Computed values

Formula & Symmetry & Functional & Electron effective mass [m_0] \\
\hline
barium yttrium niobate & P4/mmm & LDA & 0.68 \\